Calculated properties

1. AgCuHgGeTe4 (space group I-4), temperature: 150: r²SCAN+rVV10 (remark: without scattering by electrons) phonon thermal conductivity κ$_{ph}$ in the direction where it is highest, from the Boltzmann equation with r2SCAN at 150 K 3.00 W/(m K), isotopically pure average lattice thermal conductivity at 150 K (r2SCAN, BTE) 3.02 W/(m K), lattice thermal conductivity κ$_{a}$ at 150 K from r2SCAN BTE calculations 3.00 W/(m K), κ$_{lat}$,b (150 K, BTE, r2SCAN) 3.00 W/(m K), c-axis phonon thermal conductivity κ$_{ph}$ at T = 150 K (Boltzmann transport equation, r²SCAN meta-GGA) 2.97 W/(m K)